DFT results

DyPS4 (space group I41/acd), Mg on Dy's site, site 8a at 0 0.25 0.38, in the growth that favours it most | r2SCAN with HSE06 band edges | formation energy with Fermi level at valence band top (charge +1) 1.06 eV | formation energy with Fermi level at valence band top (charge 0) 1.40 eV | formation energy with Fermi level at valence band top (charge -1) 2.17 eV
PrBO3 (praseodymium borate) (space group Pnma), O_i center | r2SCAN with HSE06 band edges (remark: further charges may be stable; 4f levels left out) | transition level above valence band (+1/0) 0.95 eV | transition level below conduction band (+1/0) 5.39 eV | transition level above valence band (0/-2) 2.36 eV | transition level below conduction band (0/-2) 3.99 eV
Ga1 S5 Sc1 Sr2 (space group Cmc21), excess electron self-trapped as a small polaron | r2SCAN (remark: no self-trapped carrier was found) | trapping energy 0.00 eV
SrSi2O5 (space group Cmce), neutral Sr vacancy, Sr-rich | r2SCAN | unrelaxed formation energy 10.70 eV
Ba2 Se4 Si1 (space group P21/m), Se_i center | HSE06 | transition level above valence band (+2/+1) 0.26 eV | transition level below conduction band (+2/+1) 2.99 eV | transition level above valence band (+1/0) 0.41 eV | transition level below conduction band (+1/0) 2.84 eV | transition level above valence band (0/-2) 2.40 eV | transition level below conduction band (0/-2) 0.85 eV
EuAl3(BO3)4 (europium aluminum borate) (space group C2), (001) slab, outermost layer O, subsurface O and Al, from the bulk band edges | r2SCAN | ionization potential 7.27 eV
Mn1 Nb3 Se6 (space group P6322), (10-10) slab, outermost layer MnNb2Se4, subsurface MnNb2Se4 | r2SCAN | work function 5.01 eV
Li3SbO4 (lithium orthoantimonate) (space group P2/c), O_i center, optimal growth conditions for forming the defect | r2SCAN with HSE06 band edges (remark: further charges may be stable) | formation energy with Fermi level in mid gap 3.29 eV
NaCl-type barium sulfide, K_Ba center | r2SCAN+rVV10 with HSE06 band edges (remark: further charges may be stable) | zero phonon line (electron capture at charge 0) 2.64 eV | relaxation energy (electron capture at charge 0) 0.45 eV | mean phonon energy (electron capture at charge 0) 20 meV | lower bound on the Huang Rhys factor (electron capture at charge 0) 22.3 | classical barrier to nonradiative capture (electron capture at charge 0) 2.66 eV | emission peak if radiative (electron capture at charge 0) 2.19 eV
BaS3 (barium trisulfide) (space group P-421m), O_S center, Wyck. 4e, frac. coords 0.18 0.68 0.48, defect's lowest-energy growth limit | r2SCAN+rVV10 with HSE06 band edges (remark: further charges may be stable) | formation energy with Fermi level at valence band top (charge +1) 0.75 eV | formation energy with Fermi level at valence band top (charge 0) 1.31 eV
Ag2 La1 (space group Imma), (011) slab, outermost layer LaAg, subsurface Ag | r2SCAN | outer atoms move out from slab middle (La) -0.17 Å | outer atoms move out from slab middle (Ag) -0.15 Å
Nd2 O5 S2 Ti2 (space group I4/mmm), N_S center, optimal growth conditions for forming the defect | r2SCAN with HSE06 band edges (remark: further charges may be stable) | formation energy with Fermi level in mid gap 2.53 eV